Computed values

| Crystal | System | Method | Remark | Result |
|---|---|---|---|---|
| zinc oxide | vacancy–Ga complex (VO–GaZn), total magnetic moment 0 μB for q = +3 and 1 μB for q = +2, metastable configuration at q = +3 | hybrid DFT (HSE06) | one charge is never the lowest (negative U); the pair isn't bound at some charges; such barriers missed their lab check, and real ones can be far lower | classical capture barrier from the configuration-coordinate curves (hole capture at charge +2) 0.00 eV |
| amorphous In-Ga-Zn oxide (In:Ga:Zn = 1:4:1) | Ga atom (bonded to 4 O at 1.82 to 1.86 Å) (the lower in coupling of 2 such), defect-free, quenched sample 7 | HSE06 on r2SCAN geometries | such values missed their lab check; a learned potential made the glass | quadrupole coupling C_Q of ⁷¹Ga 4.5 MHz |